Q: What does derived from Berry phases for the Born charges (r2SCAN+U) give for FeV2O6 in C2/c?
A: The largest principal Born effective charge of V is 5.75 e.